Computed values

Formula	Space group	Functional	Result
Ga3PAs2	P3m1	PBE0	theoretical band gap 2.1 eV
HgTl2Te4	I-4	PET-OMAD-S (machine-learned potential)	energy of formation -0.1 eV per atom
Zr3Si3N8	R-3m	WC	hole mass (harmonic mean over directions) 0.626 m_e
AlBNAs	P-6m2	PBE+D3(BJ)	volume 16 Å³ per atom